Computed values

| Crystal | Symmetry | Functional | Result |
|---|---|---|---|
| Pd<sub>3</sub>Zn<sub>2</sub>Al<sub>2</sub> | R-3m | r²SCAN | interband ε2 (3 eV) 4.6; interband ε2 (5 eV) 6.8 |
| V<sub>5</sub>W<sub>4</sub>Mn | P4/mmm | r²SCAN | interband ε2 (0.5 eV) 98; interband ε2 (0.75 eV) 45; interband ε2 (1 eV) 35; interband ε2 (1.25 eV) 34; interband ε2 (1.5 eV) 31; interband ε2 (2 eV) 24 |